Calculated properties

tetragonal ordered Hf₀.₅Zr₀.₅Se₂ (P4̄m2, #115) (at 2 GPa) was studied in PET-OMAD-S (machine-learned potential), where its lowest optical phonon at the zone centre (negative if imaginary) equals -46.73 cm⁻¹.